r²SCAN run on RbTlF4 in P21/c finished: density ρ = 5.65 g/cm^3, formation energy ΔEcp relative to the most competing phases = 15 meV/atom, atomisation energy per atom = 3.44 eV atom⁻¹; vs experimental value: RbTlF4 (Pca21): density 5.77 g/cm³ (measured density)
r2SCAN+rVV10 run on Rb4RaU3O12 in Fmm2, spin-paired calculation finished: density ρ = 6.32 g/cm^3, atomisation energy per atom = 5.85 eV atom⁻¹
r²SCAN run on LiEu2NiN2 in Pmmm finished: density ρ = 6.85 g/cm^3, formation energy ΔEcp relative to the most competing phases = 3 meV/atom, atomisation energy per atom = 4.18 eV atom⁻¹, density of states at the Fermi energy = 0.65 per eV per atom
r²SCAN run on Zr5SiSb3 in P63/mcm finished: density ρ = 7.47 g/cm^3, formation energy ΔEcp relative to the most competing phases = -32 meV/atom, atomisation energy per atom = 5.42 eV atom⁻¹, density of states at the Fermi energy = 0.42 per eV per atom
r2SCAN+rVV10 run on CsCaSb in P4/nmm finished: density ρ = 3.83 g/cm^3, formation energy ΔEcp relative to the most competing phases = -97 meV/atom, atomisation energy per atom = 2.96 eV atom⁻¹
r²SCAN run on GdNiP in P63/mmc finished: density ρ = 7.92 g/cm^3, formation energy ΔEcp relative to the most competing phases = -64 meV/atom, atomisation energy per atom = 5.31 eV atom⁻¹, density of states at the Fermi energy = 0.37 per eV per atom
r²SCAN run on CrB-type ZrPt finished: density ρ = 12.42 g/cm^3, formation energy ΔEcp relative to the most competing phases = -136 meV/atom, atomisation energy per atom = 6.89 eV atom⁻¹, density of states at the Fermi energy = 0.38 per eV per atom
PBE run on NaI4Br5 in I-4 finished: density ρ = 2.23 g/cm^3, formation energy ΔEcp relative to the most competing phases = 48 meV/atom, atomisation energy per atom = 1.66 eV atom⁻¹
r²SCAN run on anti-CdI2-type dititanium oxide finished: density ρ = 5.11 g/cm^3, formation energy ΔEcp relative to the most competing phases = -28 meV/atom, atomisation energy per atom = 6.05 eV atom⁻¹, density of states at the Fermi energy = 0.31 per eV per atom; vs experimental value: density 5 g/cm³ (hexagonal, X-ray density)
r2SCAN+U run on CuCoO(PO4) in Imma finished: density ρ = 4.51 g/cm^3, formation energy ΔEcp relative to the most competing phases = 55 meV/atom, density of states at the Fermi energy = 0.35 per eV per atom
r2SCAN+U run on Cs2CrTiCl6 in C2 finished: density ρ = 3.32 g/cm^3, formation energy ΔEcp relative to the most competing phases = 1 meV/atom
r²SCAN run on BeZrN2 in Pnma finished: density ρ = 5.08 g/cm^3, atomisation energy per atom = 6.29 eV atom⁻¹
r²SCAN run on Ba9Pd in P21/m finished: density ρ = 3.69 g/cm^3, atomisation energy per atom = 2.36 eV atom⁻¹, density of states at the Fermi energy = 0.83 per eV per atom
PBE run on Ho3Cu3Bi4 in I-43d finished: density ρ = 10.71 g/cm^3, formation energy ΔEcp relative to the most competing phases = 12 meV/atom
r²SCAN run on TaGa4 in Im-3m finished: density ρ = 7.03 g/cm^3, formation energy ΔEcp relative to the most competing phases = 197 meV/atom, atomisation energy per atom = 3.83 eV atom⁻¹, density of states at the Fermi energy = 0.69 per eV per atom
r²SCAN run on YOsB in Pnma, spin-paired calculation finished: density ρ = 9.03 g/cm^3, atomisation energy per atom = 6.50 eV atom⁻¹, density of states at the Fermi energy = 0.24 per eV per atom